DFT-r2SCAN gives an As1 Cu1 O1 Th1(1 0 2) slab in P4/nmm, No. 129 an adsorption energy of whole H2 in r2SCAN of -0.12 eV.
DFT-r2SCAN gives an Ir3 O9 Sr2(0 1 0) slab in Cmcm, No. 63 an adsorption energy of whole H2 in r2SCAN of -0.17 eV.